DFT results

When a neutral missing Si atom (site 4 of 7) in SnSi7C8 (Pm) (periodic cell with 32 atoms) is calculated with DFT (PBEsol), the average outward relaxation of the first-neighbor shell around the defect is 0.167 Å and the maximum host-atom displacement is 0.296 Å. When neutral W on the Mo site in WMoSSe3 (P3m1) (periodic cell with 24 atoms) is calculated with PBE+D3(BJ), the average outward relaxation of the first-neighbor shell around the defect is 0.001 Å and the maximum host-atom displacement is 0.006 Å. We ran r2SCAN meta-GGA on a neutral missing O atom (site 2 of 8) in Mg2CdZnO4 (Cm) (periodic cell with 32 atoms) and found that its average outward relaxation of the first-neighbor shell around the defect is -0.029 Å and its maximum host-atom displacement is 0.496 Å. We ran r2SCAN meta-GGA on a neutral O vacancy (next to 3 Al and 1 Cu) in ScCu2AlO4 (P-3m1) (32-atom cell) and found that its average outward relaxation of the first-neighbor shell around the defect is -0.088 Å and its maximum host-atom displacement is 0.388 Å. When a neutral Pb vacancy (site 1 of 2) in Pb2ZrTiO6 (Cm) (30-atom cell) is calculated with DFT (PBEsol), the average outward relaxation of the first-neighbor shell around the defect is 0.327 Å and the maximum host-atom displacement is 0.437 Å. We ran DFT (PBEsol) on a neutral missing B atom (site 3 of 4) in WCrB8 (C2/m) (periodic cell with 30 atoms) and found that its average outward relaxation of the first-neighbor shell around the defect is 0.037 Å and its maximum host-atom displacement is 0.198 Å. We ran DFT (PBE) on a neutral missing Ta atom in TaNb3Sb4 (Pmm2) (periodic cell with 32 atoms) and found that its average outward relaxation of the first-neighbor shell around the defect is -0.109 Å and its maximum host-atom displacement is 0.132 Å. When a neutral Zn vacancy in InGaZnO4 (R3m) (28-atom cell) is calculated with DFT (PBEsol), the average outward relaxation of the first-neighbor shell around the defect is 0.157 Å and the maximum host-atom displacement is 0.184 Å.